1. sulvanite NbCu3Te4 (P-43m, cubic): r2SCAN50 calculated electronic band gap 3.71 eV
2. AlIn2P2Sb (P3m1, trigonal): DFT (LDA) (remark: doubtful: the gap is so narrow that the bands may be crossed or inverted) calculated electronic band gap 0.04 eV
3. ScBN2 (P2/m, monoclinic): MGGAC calculated electronic band gap 0.00 eV
4. ordered Mg0.5Cd0.5S (I4_1/amd, tetragonal): DFT (LDA) calculated electronic band gap 0.62 eV
5. Cs3Fr3H2Cl4 (C2/m, monoclinic): DFT-HSE06 calculated electronic band gap 3.86 eV
6. Li2SrSiO4 (lithium strontium orthosilicate) (I-42m, tetragonal): DFT-PBEsol calculated electronic band gap 5.14 eV
7. TeO2 (Fdd2), +4.5% shear strain between [100] and [010]: MVS calculated electronic band gap 3.78 eV [experiment: unstrained TeO2 (α, P41212): optical gap = 3.75 eV]
8. Rb2NaLiSe2 (P-4m2): DFT-HSE06 calculated electronic band gap 3.21 eV
9. Co2SbAsSe2 (P2_1, monoclinic): SOGGA11-X calculated electronic band gap 3.16 eV
10. RuTa (Pmmn, orthorhombic), cell parameters taken from MoRu: HSEsol calculated electronic band gap 0.00 eV
11. CaAs2S4 (R-3m): RS-DDH calculated electronic band gap 1.56 eV
12. ordered W0.5Mo0.5Ru (Cmmm, orthorhombic), cell parameters taken from WMoPt2: DFT-HSE06 calculated electronic band gap 0.00 eV